crystal	space group	functional	result
C4Hf3Mo	Cmmm	DFT-PBEsol	minimum optical phonon frequency ω_min at the Γ point (imaginary modes negative) 116.2 cm^-1
Al3As4Ga3Sb2	Cm	DFT-PBEsol	cell volume per atom 24.7 Å³/atom
Co2In2Sr	I4/mmm	SevenNet-0 (machine-learned potential)	cell volume per atom 21.6 Å³/atom
ordered GeS1.5Se0.5	Cm	DFT (LDA)	directionally averaged hole effective mass (harmonic mean) 1.333 mₑ